Simulation summary

formula  space group  case  functional  remark  result
elementary step CH$_3$CH$_2$CH$_3$* → CH$_3$CHCH$_3$* + H* on the Al-terminated (110) surface of γ-TiAl  -  -  rev-vdW-DF2  this method missed its lab check  activation barrier from the adsorbed reactant 1.47 eV; energy of the transition state relative to the gas-phase reactant 1.20 eV
Rh_4/(2×2)-O/Ru(0001) (θ_O = 0.25 ML, O at hcp sites)  -  lowest form found, unreacted with the surface  RPBE  the same calculation in r2SCAN+rVV10 missed its lab check; a larger cell may hold a lower, longer shape; rests on an intact structure that is metastable against reacting with the surface  binding energy per atom against isolated adatoms (positive if bound) 0.47 eV; energy to detach one atom as an isolated adatom 0.57 eV; energy per atom relative to the bulk metal 1.04 eV; binding energy per atom against free atoms (positive if bound) 3.95 eV; energy to split into adsorbed clusters of 2 and 2 atoms 0.76 eV
diamond-cubic Ge  Fd-3m  Sb on Ge's site, charge +1, no free-carrier scattering, 1e20 defects/cm³  PBEsol (partly with r²SCAN force constants) + T-matrix and Boltzmann transport  the same calculation in r2SCAN missed its lab check on dopants that give free carriers; the host's gap nearly or wholly closes in this functional  mean phonon-defect scattering rate (0.5 THz) 0.0084 ns⁻¹; mean phonon-defect scattering rate (1 THz) 0.21 ns⁻¹; mean phonon-defect scattering rate (1.5 THz) 3.9 ns⁻¹; mean phonon-defect scattering rate (2 THz) 27 ns⁻¹; mean phonon-defect scattering rate (3 THz) 15 ns⁻¹; mean phonon-defect scattering rate (4 THz) 4.3 ns⁻¹
diamond cubic Si  Fd-3m  interstitial Fe, charge +1, spin 3/2, about C3v symmetry, nucleus: Si with 4 Si at 2.35 to 2.36 Å, 4.56 Å from the atom with the most spin, mean of 3 alike  DD-PBE0 on HSE06 geometries  -  net spin on the atom (in its Voronoi cell) 0.007 electrons
a-Ga-Zn-O (cation ratio Ga:Zn = 1:2)  -  Ga atom (bonded to 4 O; 3.42 Å from the defect) at an O vacancy holding two H (charge 0; as two H on metals; the missing O was bonded to 2 Ga and 1 Zn; nearest metals Ga at 1.8 Å, Zn at 2.0 Å, Zn at 2.5 Å, Zn at 2.6 Å and Zn at 3.5 Å)  r²SCAN  not checked against measurements; a learned potential made the glass; includes a lasting rearrangement of the glass; with the core hole its sign may differ  initial-state Ga 1s binding-energy shift (relative to its element's mean in the defect-free film) -0.06 eV; initial-state Ga 1s binding-energy shift (relative to the same atom without the defect) -0.27 eV
amorphous multicomponent oxide with In, Ga and Zn cations in a mole ratio of 3:1:2  -  O atom (bonded to 1 In, 1 Ga and 1 Zn at 1.83 to 2.25 Å), defect-free, quenched sample 6  HSE06 on r²SCAN geometries  such values missed their lab check; a learned potential made the glass  quadrupole coupling C_Q of ¹⁷O 5.47 MHz
Na–S pair (neutral atoms, isolated)  -  lowest electronic state found, head-on collision, by centre-of-mass energy  scalar-relativistic ωB97M-V  not checked against measurements  distance of closest approach (at 1000 eV) 0.3728 Å; distance of closest approach (at 3000 eV) 0.2286 Å
MoO$_2$Cl$_2$ + SiH$_2$Cl$_2$ → MoO$_2$(SiHCl$_2$)Cl + HCl (silylation, gas phase)  -  -  r²SCAN-D4//ωB97X-D3(BJ)  not checked against measurements; a species has a lower, rearranged form  reaction enthalpy at 298 K 125.3 kJ/mol
N_O in amorphous In-Ga-Zn-O (In:Ga:Zn = 1:1:2)  -  at an O site originally bonded to Zn at 1.93 Å, Zn at 2.01 Å, In at 2.08 Å, Zn at 2.11 Å  DD-PBE0  a learned potential made the glass; not checked against measurements, and a related check on crystals missed; a single hole may be bound too weakly; one site in one model  effective correlation energy U 0.23 eV
alpha-quartz silicon dioxide  -  carbon-zirconium pair (C$_{\mathrm{Si}}$–Zr$_{\mathrm{Si}}$), charge 0, atom: C with 4 O at 1.36 to 1.41 Å, part of the defect  r²SCAN  -  Bader charge of C (ground state) 2.31 e
RuSi  Pm-3m  S trapped at a vacancy of Ru  r²SCAN  not checked against measurements; the small cell strains the interstitial, raising its energy  log10 of the vacancies per host atom needed to trap half of the S (100 °C) -48.5; log10 of the vacancies per host atom needed to trap half of the S (400 °C) -27.3; log10 of the vacancies per host atom needed to trap half of the S (800 °C) -17.4
gaseous acnac  -  name: the neutral radical of the 4-methylamino-3-penten-2-onato ligand  B2GP-PLYP-D3(BJ)//ωB97X-D3(BJ)  not checked against measurements  vertical ionization energy 8.51 eV; adiabatic ionization energy (the cation is rearranged) 5.95 eV; vertical electron affinity 1.95 eV
gas-phase reaction Al(OEt)3 → Al(OEt)2 + OEt  -  -  CCSD(T)//PBE0-D3(BJ)  not checked against measurements  bond dissociation enthalpy at 298 K 484.2 kJ/mol
rearranged form of amorphous Si3N4 with F and NH  -  one impact of a neutral 25 eV Ar atom, incident along the normal, aimed at a point 0.1 Å from the middle of the widest gap between the top atoms, on a line that passes 0.24 Å from H 1.7 Å below the top and 0.37 Å from N 2.5 Å below the top, slab at 0 K, at the moment of the greatest force on the projectile  RPBE on r²SCAN geometries  not checked against measurements; one trajectory, not a mean; a learned potential made the glass  potential energy (relative to the slab at rest and the projectile far away) 8.60 eV
unsupported 6-cation-layer Hf$_{0.5}$Zr$_{0.5}$O$_2$ (110) slab cleaved from the tetragonal P42/nmc phase  -  indexed on a 3.6 × 3.6 × 5.2 Å cell, Hf and Zr in alternate planes, with 4 H2O taken up on each face per 26 Å² cell  r²SCAN+rVV10  not checked against measurements; some molecules are loosely bound and turn easily; sensitive to the arrangement of H; the k-mesh can miss a band edge  electron affinity (from the bulk band edge, mean of both faces) 1.90 eV
WOCl$_2$(ads) on Si-terminated WSi$_2$(112), tetragonal phase  -  -  rev-vdW-DF2  some starts fell apart, so it may be short-lived  shortest bond from adsorbate W to surface Si 2.48 Å; shortest bond from adsorbate W to surface W 3.07 Å; shortest bond from adsorbate Cl to surface Si 2.25 Å; shortest bond from adsorbate O to surface Si 1.67 Å; shortest bond from adsorbate O to surface W 2.33 Å; longest W-Cl bond length within the adsorbate 2.56 Å